r²SCAN+U+rVV10 run on Rb2Cu2Cl5 (Ima2, No. 46) finished: spin polarisation of current = 1 %
r²SCAN+U run on CaCuMg6O8 (P4/mmm, No. 123) finished: spin polarisation of current = -100 %
r²SCAN run on Fr2RaZn3F12 (R-3m) finished: spin polarisation of current = -100 %
r²SCAN run on Rb2CaCu3F12 (C2/m) finished: spin polarisation of current = -61 %
r²SCAN+U run on YPu2F8 (C2/m) finished: spin polarisation of current = 100 %
r²SCAN+U run on BaTb2Mn2O7 (C2/m) finished: spin polarisation of current = 100 %
r²SCAN+U run on Mg6CrVO8 (P4/mmm, No. 123) finished: spin polarisation of current = 100 %
r²SCAN+U+rVV10 run on Cs3SrCr2Br9 (P-3m1, No. 164) finished: spin polarisation of current = 100 %
r²SCAN+U run on CaV4O8 (C2/m, No. 12) finished: spin polarisation of current = 100 %
r²SCAN run on RbPdNp2S4 (Cmcm, No. 63) finished: spin polarisation of current = 73 %
r²SCAN+rVV10 run on Ta4MoS10 (Cm, No. 8) finished: spin polarisation of current = 79 %
r²SCAN+rVV10 run on K3CeU3Se8 (R-3m) finished: spin polarisation of current = 100 %